{"formula": "monoclinic ZrO2", "sg": "P21/c", "case": "Nb on Zr's site next to Sr on Zr's site, charge 0, spin 1/2, about C1 symmetry, nucleus: Zr with 7 O at 2.04 to 2.32 Å, 3.91 Å from the atom with the most spin", "xc": "r2SCAN on HSE06 geometries", "remark": "this charge is never the stable one; the isotropic part lacks core polarization; in a test radical the isotropic part was over 25% off the all-electron value", "axial ⁹¹Zr hyperfine coupling b (A∥ = a + 2b) [MHz]": -3.72}
{"formula": "the reaction Ti(CH3NCH2)(N(CH3)2)2(Cp)* → Ti(N(CH3)2)2(Cp)* + CH3NCH2* on Si/Ti-terminated C54-TiSi2(131) (axes a < b < c)", "xc": "rev-vdW-DF2", "remark": "this method missed its lab check; a bond is so stretched that an adsorbate may be little more than its pieces; the barrier may be too low, as DFT didn't follow the whole path; an earlier saddle may be higher", "activation barrier from the adsorbed reactant [eV]": 0.32}
{"formula": "aluminum arsenide", "case": "C–H defect pair (C_As–H_i), charge -2, C2v symmetry, local vibrational mode: the 9th highest of 14, mostly of atoms other than the defect's H and C, in a phonon gap", "xc": "r2SCAN", "share of the mode's kinetic energy (on a nearby As, the higher in share of 2 such)": 0.04, "share of the mode's kinetic energy (on a nearby As, the lower in share of 2 such)": 0.04}
{"formula": "gas-phase dissociative ionization e⁻ + ZrCl2(NMe2)2 → ZrCl2(NMe2) + NMe2⁺ (rearranged) + 2 e⁻", "xc": "ωB97M-V//ωB97X-D3(BJ)", "remark": "not checked against measurements", "thermochemical threshold energy at 0 K [eV]": 9.54}
{"formula": "SiClI3 on the mixed cobalt/silicon-terminated CoSi2 (110) surface", "xc": "r2SCAN+rVV10//rev-vdW-DF2", "remark": "the same calculation in rev-vdW-DF2 missed its lab check on binding energies", "harmonic free energy of adsorption at 10 Pa (200 °C) [eV]": 0.10, "harmonic free energy of adsorption at 10 Pa (300 °C) [eV]": 0.37, "harmonic free energy of adsorption at 10 Pa (400 °C) [eV]": 0.63}
{"formula": "wurtzite ZnO", "sg": "P63mc", "case": "Ce on Zn's site, charge +2, no free-carrier scattering, 1e20 defects/cm³, 300 K, relaxation-time approximation", "xc": "PBEsol (partly with r2SCAN force constants) + T-matrix and Boltzmann transport", "remark": "the same calculation in r2SCAN missed its lab check on dopants that give free carriers; the defect's scattering is probably a little low", "phonon frequency (below which 50% of the heat is carried) [THz]": 2.5, "phonon mean free path (below which 50% of the heat is carried) [nm]": 33}
{"formula": "hydroxylated α-Al2O3(0001), with 15.3 bridging OH per nm²", "case": "C atom (in a molecule with no bond to the surface; bonded to 3 H and Si; one of 2 alike) of intact adsorbed SiMe2(NMe2)2, coverage 0.73 per nm²", "xc": "r2SCAN ΔSCF on r2SCAN+rVV10 geometries", "remark": "its lab check passed, but had no case like this", "core-level C 1s binding energy (from the vacuum level of the adsorbate-free surface, calibrated to one measured line) [eV]": 288.93}
{"formula": "NH2/NH-terminated β-Si3N4(0001) (6.0 and 6.0 nm⁻², respectively)", "case": "reaction Ga-N-H* + SiH2Cl2 → Ga-N-SiH2Cl* + HCl (next cycle's ligand exchange; following N-H* + GaMe3 → N-GaMe2* + CH4 and then N-GaMe2* + NH3 → N-GaMe(NH2)* + CH4 and then N-GaMe(NH2)* + NH3 → N-Ga(NH2)2* + CH4; the grafted Ga is bonded to one N and one NH2 of the surface), calculated in a cell of 1.50 square nanometers", "xc": "r2SCAN+rVV10", "length of the new Si-N bond in the product [Å]": 1.67}
{"formula": "normal spinel magnesium aluminum oxide", "case": "Sr atom occupying a Mg lattice site", "xc": "HSE06", "remark": "a charge may not be stable", "highest stable charge [e]": 2}
{"formula": "HZO", "sg": "Pc, monoclinic", "case": "La–Mg defect pair (La_Hf–Mg_Hf), polar orthorhombic phase, Hf and Zr in alternate (001) planes, charge 0, spin 1/2, about C1 symmetry, nucleus: Hf with 8 O at 2.04 to 2.58 Å, 2.58 Å from the atom with the most spin", "xc": "HSE06", "remark": "a lower, rearranged state exists", "net spin on the atom (in its Voronoi cell) [electrons]": -0.010, "net p spin on the atom (in its PAW sphere) [electrons]": -0.001, "net d spin on the atom (in its PAW sphere) [electrons]": -0.008}
{"formula": "Ar diffusion along the Σ5(210)[001] STGB in fcc Rh", "xc": "RPBE", "remark": "the same calculation in r2SCAN missed its lab check", "activation energy including any defect formation (along [001]) [eV]": 2.03, "activation energy including any defect formation (along [1-20]) [eV]": 2.59}
{"formula": "monoclinic HfO2", "sg": "P21/c", "case": "Nb on Hf's site next to interstitial N, charge +1, spin 1/2, about C1 symmetry, nucleus: Nb with 7 O at 1.98 to 2.29 Å and 1 N at 2.09 Å, part of the defect, 2.09 Å from the atom with the most spin", "xc": "DD-PBE0 on HSE06 geometries", "remark": "not checked against measurements; this charge is never the stable one; the sign means little, as η is near 1", "quadrupole coupling eQVzz/h of ⁹³Nb [MHz]": 67.6}
{"formula": "vapor-phase abstraction reaction of Pt(CH3)2(CO)2 with chlorine atoms producing Pt(CH2)(CH3)(CO)2 and HCl", "xc": "transition-state theory with Eckart tunneling on ωB97M-V//ωB97X-D3(BJ)", "remark": "not checked against measurements; overstated, as the saddle lies below the reactants", "log10 of the rate constant in cm³ molecule⁻¹ s⁻¹ (100 °C, high-pressure limit)": -9.5, "log10 of the rate constant in cm³ molecule⁻¹ s⁻¹ (200 °C, high-pressure limit)": -9.6, "log10 of the rate constant in cm³ molecule⁻¹ s⁻¹ (300 °C, high-pressure limit)": -9.8, "log10 of the rate constant in cm³ molecule⁻¹ s⁻¹ (400 °C, high-pressure limit)": -10.0}
{"formula": "Cl_O-substituted α-Ga2O3 (R-3c) at an Cl fraction of 1.04% on the O site, 6.5×10²⁰ cm⁻³", "case": "regularly spaced neutral dopants, constrained to the pristine r2SCAN cell, no SO coupling", "xc": "TASK on r2SCAN geometries", "remark": "the same calculation in HSE06 missed its lab check", "theoretical change in the band gap (undoped host with as many electrons in jellium) [eV]": -0.018, "optical effective mass (undoped host with as many electrons in jellium) [m_e]": 0.387, "unscreened plasma energy (undoped host with as many electrons in jellium) [eV]": 1.52}
{"formula": "Cu at the coincidence interface of Ir(111) with bcc Ta(110)", "case": "solute coverage 1 atom per 0.77 nm², 6:5 coincidence cell, 19.5° rotation, Ta strained 0.8% and -1.3%", "xc": "RPBE", "remark": "not checked against measurements; an idealized interface, with no sites tried inside the Ta", "segregation energy from a substitutional site in bulk Ir (negative if bound) (most stable site) [eV]": -0.19}
{"formula": "diamond cubic Si", "sg": "Fd-3m", "case": "Bi on Si's site next to a vacancy of Si, charge 0, spin 1/2, about Cs symmetry, nucleus: Si with 3 Si at 2.34 to 2.36 Å, with the most spin, mean of 2 alike", "xc": "PBEsol on HSE06 geometries", "remark": "the ground state is unsure; may be spin-contaminated", "net spin on the atom (in its Voronoi cell) [electrons]": 0.263}
{"formula": "reaction Mo((CH3)3CN)2(N(CH3)2)2* → Mo((CH3)3CN)2(CH3NCH2)(N(CH3)2)* + H* on Mo(110) precovered with 24.0 B per nm²", "case": "1.75 nm² of surface per periodic cell", "xc": "rev-vdW-DF2", "remark": "this method puts whole depositions too far uphill; the search may have missed a lower arrangement of the layer; the products may have a lower form, or attract", "reaction energy (each species adsorbed separately) [eV]": -0.06}
{"formula": "gas-phase insertion pathway from AlF3 + GeH2 to Al(GeH2F)F2", "xc": "transition-state theory with Eckart tunneling on PW6B95-D3(BJ)//ωB97X-D3(BJ)", "remark": "the same calculation in ωB97M-V missed its lab check on rates; overstated, as the saddle lies below the reactants; may be far slower at low pressure", "log10 of the rate constant in cm³ molecule⁻¹ s⁻¹ (100 °C, high-pressure limit)": -9.5, "log10 of the rate constant in cm³ molecule⁻¹ s⁻¹ (200 °C, high-pressure limit)": -9.4, "log10 of the rate constant in cm³ molecule⁻¹ s⁻¹ (300 °C, high-pressure limit)": -9.6, "log10 of the rate constant in cm³ molecule⁻¹ s⁻¹ (400 °C, high-pressure limit)": -9.9}
{"formula": "conversion of Ta(CH3O)5(NH3)* to Ta(CH3OH)(CH3O)4(NH2)* on N-terminated ε-TaN(10-11)", "xc": "rev-vdW-DF2", "remark": "this method missed its lab check; the barrier may be too low, as DFT didn't follow the whole path; a much lower path may exist", "activation barrier from the adsorbed reactant [eV]": 1.88}
{"formula": "amorphous In-Ga-Zn oxide (In:Ga:Zn = 1:1:4)", "case": "Zn atom (bonded to 3 O and 1 H; to 4 O without the defect; 1.66 Å from the defect) at an O vacancy holding one H (charge +1; as H on metal; the missing O was bonded to 1 In and 2 Zn; nearest metals Zn at 1.7 Å, Zn at 1.7 Å, Zn at 2.8 Å, In at 3.0 Å and In at 3.3 Å)", "xc": "r2SCAN", "remark": "such values missed their lab check; a learned potential made the glass; includes a lasting rearrangement of the glass; the sign means little, as η is near 1", "quadrupole coupling C_Q of ⁶⁷Zn [MHz]": -11.7, "field-gradient asymmetry η": 0.92}
{"formula": "zinc-blende boron nitride", "case": "Rh atom occupying a B lattice site", "xc": "r2SCAN", "remark": "the spin is unsure", "unpaired electrons (charge +2)": 0.0, "unpaired electrons (charge +1)": 1, "unpaired electrons (charge -1)": 3, "unpaired electrons (charge -2)": 2, "local moment on the Rh atom (charge +1, in its PAW sphere) [μB]": 0.52, "local moment on the Rh atom (charge -1, in its PAW sphere) [μB]": 1.66}
{"formula": "amorphous In-Zn oxide (In:Zn = 1:5)", "case": "hydroxyl's O at interstitial H (charge +1)", "xc": "r2SCAN with half a core hole", "remark": "such values missed their lab check; a learned potential made the glass; some sites include a lasting rearrangement of the glass", "shift of the centroid of the O K-edge absorption (relative to the same atom without the defect, mean over 27 sites) [eV]": 1.50, "shift of the centroid of the O K-edge absorption (relative to the same atom without the defect, lowest of 27 sites) [eV]": 1.13, "shift of the centroid of the O K-edge absorption (relative to the same atom without the defect, highest of 27 sites) [eV]": 1.89, "scatter (1σ) of the shift of the centroid of the O K-edge absorption (over 27 sites) [eV]": 0.22, "shift of the centroid of the O K-edge absorption (relative to the same atom without the defect, mean over the 6 sites where it's bonded to 1 In and 2 Zn) [eV]": 1.54, "shift of the centroid of the O K-edge absorption (relative to the same atom without the defect, mean over the 19 sites where it's bonded to 3 Zn) [eV]": 1.48}
{"formula": "Al2O3 on (001) germanium", "case": "added F atom (bonded to 1 Ge at 1.77 Å; 0.8 Å into the amorphous Al2O3 from the interface) at a Ge dangling bond (backed by three Ge) with added F (charge 0; 0.4 Å into the amorphous Al2O3 from the interface) in a stack", "xc": "r2SCAN ΔSCF on HSE06 geometries", "remark": "atoms' shifts narrowly missed their lab check; one small model of the interface; the defect has rebonded away from its first site", "core-level F 1s binding energy (from the valence band maximum of Ge, calibrated to one measured line) [eV]": 683.72}
{"formula": "Si–Si bond breaking by HF attack on SiF3-SiH2OH in water (cluster model for Si)", "case": "3 additional explicit water molecules, 1 M etchant, associative mechanism", "xc": "ωB97M-V/C-PCM//B3LYP-D4", "remark": "this method missed its lab check; the change with temperature is unreliable", "log10 of the Eyring rate per bond in s⁻¹ (80 °C, 1 mol/L of etchant)": -2.3}